When ordered Ta0.5Nb0.5P2 [Cm, No. 8] (uniaxial strain ∥ [100]: +3.6%) is calculated with PET-MAD-S 1.6 (machine-learned potential), the E_strain is 15.48 meV/atom and the uniaxial stress (tension positive) is 8.409 GPa.

When GaB2N2As [Cm, No. 8] (-1.2% equibiaxial strain in (001)) is calculated with DFT-LDA, the E_strain is 3.527 meV/atom and the mean in-plane stress (negative in compression) is -4.436 GPa.

When CdHgAsI [R3m, No. 160] (-2% equibiaxial strain in (0001)) is calculated with DFT-LDA, the E_strain is 9.338 meV/atom and the mean in-plane stress (negative in compression) is -2.405 GPa.

We ran PET-OMat-S (machine-learned potential) on L12 Fe3Ga (uniaxial [001] strain of -2.4%, laterally clamped) and found that its E_strain is 3.479 meV/atom and its uniaxial stress (tension positive) is -3.924 GPa.

When tetragonal SZO (uniaxial strain ∥ [110]: -2%) is calculated with DFT (PBE), the E_strain is 4.233 meV/atom and the uniaxial stress (tension positive) is -4.856 GPa.

When NbWCN [Pmm2, No. 25] (-3% equibiaxial strain in (010)) is calculated with PET-OMat-S (machine-learned potential), the E_strain is 51.19 meV/atom and the mean in-plane stress (negative in compression) is -25.86 GPa.

We ran MACE-MPA-0 (machine-learned potential) on PbCdTe2 [C2/m, No. 12] (-1% equibiaxial strain in (001)) and found that its E_strain is 1.471 meV/atom and its mean in-plane stress (negative in compression) is -0.749 GPa.

When W2MoN3 [P-6m2] (+2% biaxial strain in the (0001) plane, other dimensions held) is calculated with PET-MAD-S 1.6 (machine-learned potential), the E_strain is 16.68 meV/atom and the mean in-plane stress (negative in compression) is 12.64 GPa.